Q: What does r²SCAN+U give for Mg<sub>4</sub>NiO<sub>5</sub> (R-3m, no. 166) (temperature: 300)?
A: The four-phonon scattering fraction for heat-carrying modes at room temperature from the Boltzmann transport equation with r2SCAN+U is 8.4 %, the MFP above which phonons contribute half of κ<sub>L</sub> at room temperature from the Boltzmann transport equation with r²SCAN+U is 17.7 nm and the Δκ<sub>lat</sub>/κ<sub>lat</sub> on full isotopic enrichment of every element (r2SCAN+U, 300 K) is 9.0 %.

Task: estimate the r²SCAN result for cubic NdAlO<sub>3</sub> (remark: 4f moments left out).
Answer: net magnetization 0.00 μB per atom